Simulation summary

When MgIn₄N₅ in I4̄ (start: PBEsol) is calculated with G0W0@PBEsol, the Z(EF) from PBEsol-based G0W0 is 0.57, the band narrowing at EF from PBEsol to G0W0 is 2 % and the occupied quasiparticle bandwidth from one-shot GW on PBEsol is 5.36 eV.